Ti₄Sb₃ (No. 220) / r2SCAN / wavelength (dip in reflectance): 520 nm / reflectance (dip in reflectance): 39 %
SrZn₄ (No. 139) / r2SCAN / wavelength (dip in reflectance): 600 nm / reflectance (dip in reflectance): 67 %
Tb5Si3C (P63/mcm) / r2SCAN / wavelength (dip in reflectance): 690 nm / reflectance (dip in reflectance): 41 %
HfInH (No. 187) / r2SCAN / wavelength (dip in reflectance): 510 nm / reflectance (dip in reflectance): 42 %
ZrZn8 (I4/mmm) / r2SCAN / wavelength (dip in reflectance): 470 nm / reflectance (dip in reflectance): 61 %
Sr₂PdAl₄Si₃ (No. 115) / r2SCAN / wavelength (dip in reflectance): 520 nm / reflectance (dip in reflectance): 46 %
TiAuIn (P63/mmc) / r2SCAN / wavelength (dip in reflectance): 420 nm / reflectance (dip in reflectance): 43 %
Hf₃CBi (No. 63) / r2SCAN / wavelength (dip in reflectance): 410 nm / reflectance (dip in reflectance): 38 %
Y₂IrAl₄Ge₂ (No. 139) / r2SCAN / wavelength (dip in reflectance): 600 nm / reflectance (dip in reflectance): 41 %
Sc₃IrIn₃Ge₂ (No. 189) / r2SCAN / wavelength (dip in reflectance): 540 nm / reflectance (dip in reflectance): 46 %
Y₄CN (No. 74) / r2SCAN / wavelength (dip in reflectance): 420 nm / reflectance (dip in reflectance): 22 %
Ca2NiCu (R3m) / r2SCAN+rVV10 / wavelength (dip in reflectance): 580 nm / reflectance (dip in reflectance): 47 %
CaMo2Si2C (P4/mmm) / r2SCAN / wavelength (dip in reflectance): 400 nm / reflectance (dip in reflectance): 42 %
lanthanum monophosphide (No. 194) / r2SCAN+rVV10 / wavelength (dip in reflectance): 690 nm / reflectance (dip in reflectance): 31 %
Ag4Zn5Sn (Immm) / r2SCAN / wavelength (dip in reflectance): 470 nm / reflectance (dip in reflectance): 56 %
MgNi₂Ga₂ (No. 127) / r2SCAN / wavelength (dip in reflectance): 390 nm / reflectance (dip in reflectance): 40 %